MACE-MPA-0 (machine-learned potential) predicts that tetragonal Cs2RbTaS8 [No. 121] (remark: without LO-TO splitting) has a top zone-centre optical mode of 522 1/cm.